Computed values

crystal; symmetry; system; functional; remark; result
Ta2CuRuNi2Ga2; C222; on the lattice of V2CuRuNi2Ga2; PBEsol+DMFT; -; "largest paramagnetic-state d-shell local moment at long times 0.077 μB; max. d-shell μ_inst 1.449 μB; quasiparticle mass renormalization 1.124"
cubic perovskite BaNbO3; Pm-3m; at 15 gigapascals; PBEsol+DMFT; -; "largest paramagnetic-state d-shell local moment at long times 0.148 μB; max. d-shell μ_inst 1.477 μB; quasiparticle mass renormalization 1.194"
V3P; Pm-3n; -; PBEsol+DMFT; -; "largest paramagnetic-state d-shell local moment at long times 0.094 μB; max. d-shell μ_inst 1.832 μB; quasiparticle mass renormalization 1.238"
ScNiF6; P-1; on the lattice of ScPtF6; PBEsol+DMFT; -; "largest paramagnetic-state d-shell local moment at long times 2.823 μB; max. d-shell μ_inst 2.850 μB"
TiCrN2; P4/mmm; -; PBEsol+DMFT; -; "largest paramagnetic-state d-shell local moment at long times 2.466 μB; max. d-shell μ_inst 2.836 μB"
FePtNi2; F222; -; PBEsol+DMFT; -; "largest paramagnetic-state d-shell local moment at long times 2.623 μB; max. d-shell μ_inst 2.832 μB"
ScRu2GeP; I4mm; at the lattice parameters of LaRu2GeP; PBEsol+DMFT; -; "largest paramagnetic-state d-shell local moment at long times 0.053 μB; max. d-shell μ_inst 1.456 μB; quasiparticle mass renormalization 1.072"
HfMnPtRh; F-43m; -; PBEsol+DMFT; -; "largest paramagnetic-state d-shell local moment at long times 3.912 μB; max. d-shell μ_inst 4.007 μB"
SrCdCu4O6; Pmm2; +2.4% (001) biaxial strain; PBEsol+DMFT; -; "largest paramagnetic-state d-shell local moment at long times 0.824 μB; max. d-shell μ_inst 0.933 μB"
Ta4CoP; I422; -; PBEsol+DMFT; -; "largest paramagnetic-state d-shell local moment at long times 0.121 μB; max. d-shell μ_inst 1.461 μB; quasiparticle mass renormalization 1.085"
RuAg; Pm-3m; -; PBEsol+DMFT; -; "largest paramagnetic-state d-shell local moment at long times 0.523 μB; max. d-shell μ_inst 1.695 μB; quasiparticle mass renormalization 1.503"
LaY3Fe4C4; I4mm; -; PBEsol+DMFT; -; "largest paramagnetic-state d-shell local moment at long times 0.250 μB; max. d-shell μ_inst 1.714 μB; quasiparticle mass renormalization 1.213"
MoWGe4; Cmmm; at 9 gigapascals; PBEsol+DMFT; -; "largest paramagnetic-state d-shell local moment at long times 0.094 μB; max. d-shell μ_inst 1.696 μB; quasiparticle mass renormalization 1.036"
orthorhombic NiGe; Pnma; -; PBEsol+DMFT; -; "largest paramagnetic-state d-shell local moment at long times 0.042 μB; max. d-shell μ_inst 0.986 μB; quasiparticle mass renormalization 1.159"
niobium diarsenide; C2/m; -; PBEsol+DMFT; -; "largest paramagnetic-state d-shell local moment at long times 0.032 μB; max. d-shell μ_inst 1.711 μB; quasiparticle mass renormalization 1.060"
CrIrTe; Cmcm; +1.2% [010]/[001] shear strain; PBEsol+DMFT; -; "largest paramagnetic-state d-shell local moment at long times 0.228 μB; max. d-shell μ_inst 2.005 μB; quasiparticle mass renormalization 1.244"
ZrTiTe4; P2/m; -; PBEsol+DMFT; -; "largest paramagnetic-state d-shell local moment at long times 0.117 μB; max. d-shell μ_inst 1.535 μB; quasiparticle mass renormalization 1.097"
Sc3NiCu2; Cmmm; -; PBEsol+DMFT; -; "largest paramagnetic-state d-shell local moment at long times 0.052 μB; max. d-shell μ_inst 1.017 μB; quasiparticle mass renormalization 1.053"
NbMoSe3Te; P3m1; -; PBEsol+DMFT; -; "largest paramagnetic-state d-shell local moment at long times 0.290 μB; max. d-shell μ_inst 1.778 μB; quasiparticle mass renormalization 1.158"
MgMn6Se5Te2; R3m; -; PBEsol+DMFT; not the ground state; "largest paramagnetic-state d-shell local moment at long times 4.831 μB; max. d-shell μ_inst 4.848 μB"
PbTiS2Se2; P3m1; -; PBEsol+DMFT; -; "largest paramagnetic-state d-shell local moment at long times 0.000 μB; max. d-shell μ_inst 1.430 μB; quasiparticle mass renormalization 1.005"
L12 MnPt3; Pm-3m; +1% biaxial strain in the (111) plane; PBEsol+DMFT; -; "largest paramagnetic-state d-shell local moment at long times 3.983 μB; max. d-shell μ_inst 4.086 μB"
MnAlF5; Immm; +1.6% biaxial strain in the (100) plane; PBEsol+DMFT; -; "largest paramagnetic-state d-shell local moment at long times 4.931 μB; max. d-shell μ_inst 4.938 μB"
C15 YNi2; -; -; PBEsol+DMFT; -; "largest paramagnetic-state d-shell local moment at long times 0.039 μB; max. d-shell μ_inst 1.020 μB; quasiparticle mass renormalization 1.237"
BaMn2Sb2O; P4/mmm; at the lattice parameters of BaMn2As2O; PBEsol+DMFT; -; "largest paramagnetic-state d-shell local moment at long times 3.418 μB; max. d-shell μ_inst 3.611 μB"
Y2NiMg; P4/mmm; -; PBEsol+DMFT; -; "largest paramagnetic-state d-shell local moment at long times 0.074 μB; max. d-shell μ_inst 1.026 μB; quasiparticle mass renormalization 1.096"
TaNiSi4; R-3m; -; PBEsol+DMFT; -; "largest paramagnetic-state d-shell local moment at long times 0.015 μB; max. d-shell μ_inst 0.965 μB; quasiparticle mass renormalization 1.012"
BaMnP; P4/nmm; -; PBEsol+DMFT; -; "largest paramagnetic-state d-shell local moment at long times 1.637 μB; max. d-shell μ_inst 2.440 μB; quasiparticle mass renormalization 3.248"
LiZrPdAl; F-43m; -; PBEsol+DMFT; -; "largest paramagnetic-state d-shell local moment at long times 0.014 μB; max. d-shell μ_inst 0.826 μB"
Mn2SiSe4; Cmmm; -; PBEsol+DMFT; -; "largest paramagnetic-state d-shell local moment at long times 4.370 μB; max. d-shell μ_inst 4.423 μB"
MnFeNi4; Pmmm; -; PBEsol+DMFT; -; "largest paramagnetic-state d-shell local moment at long times 3.369 μB; max. d-shell μ_inst 3.566 μB"
TiSi2-type RuAl2; -; -1% (100) biaxial strain; PBEsol+DMFT; -; "largest paramagnetic-state d-shell local moment at long times 0.000 μB; max. d-shell μ_inst 1.397 μB"